| Formula | Case | Theory | Remark | Result |
|---|---|---|---|---|
| 5-layer stack of WS2 in AbA BcB CaC AcA CbC stacking | sites lettered from the bottom, anions in capitals | DFT-LDA | not checked against measurements | interplanar spacing across the van der Waals gap between layers 1 and 2 from the bottom 2.936 Å; interplanar spacing across the van der Waals gap between layers 2 and 3 from the bottom 2.940 Å; interplanar spacing across the van der Waals gap between layers 3 and 4 from the bottom 2.953 Å; interplanar spacing across the van der Waals gap between layers 4 and 5 from the bottom 2.938 Å |
| a 5-layer stack of WSe2 in AbA BcB AbA BaB AbA stacking | sites lettered from the bottom, anions in capitals | DFT-LDA | not checked against measurements | interplanar spacing across the van der Waals gap between layers 1 and 2 from the bottom 3.081 Å; interplanar spacing across the van der Waals gap between layers 2 and 3 from the bottom 3.090 Å; interplanar spacing across the van der Waals gap between layers 3 and 4 from the bottom 3.074 Å; interplanar spacing across the van der Waals gap between layers 4 and 5 from the bottom 3.066 Å |
| 4L-MoSe<sub>2</sub> (AbA BcB AbA BaB) | sites lettered from the bottom, anions in capitals | rev-vdW-DF2 | not checked against measurements | interplanar spacing across the van der Waals gap between layers 1 and 2 from the bottom 3.153 Å; interplanar spacing across the van der Waals gap between layers 2 and 3 from the bottom 3.155 Å; interplanar spacing across the van der Waals gap between layers 3 and 4 from the bottom 3.162 Å |
| a 5-layer stack of MoS2 in AbA CaC AbA CaC AcA stacking | sites lettered from the bottom, anions in capitals | DFT-LDA | not checked against measurements | interplanar spacing across the van der Waals gap between layers 1 and 2 from the bottom 2.896 Å; interplanar spacing across the van der Waals gap between layers 2 and 3 from the bottom 2.898 Å; interplanar spacing across the van der Waals gap between layers 3 and 4 from the bottom 2.898 Å; interplanar spacing across the van der Waals gap between layers 4 and 5 from the bottom 2.926 Å |
| a stack of MoS2, WS2 and WS2 (bottom to top) in AbA CaC AbA stacking | sites lettered from the bottom, anions in capitals, strained to a common lattice | rev-vdW-DF2 | not checked against measurements | interplanar spacing across the van der Waals gap between layers 1 and 2 from the bottom 3.032 Å; interplanar spacing across the van der Waals gap between layers 2 and 3 from the bottom 3.050 Å |
| 5-layer stack of BN in Ab Ba Cb Bc Cb stacking | sites lettered from the bottom, anions in capitals | DFT-LDA | not checked against measurements | interplanar spacing across the van der Waals gap between layers 1 and 2 from the bottom 3.254 Å; interplanar spacing across the van der Waals gap between layers 2 and 3 from the bottom 3.229 Å; interplanar spacing across the van der Waals gap between layers 3 and 4 from the bottom 3.247 Å; interplanar spacing across the van der Waals gap between layers 4 and 5 from the bottom 3.247 Å |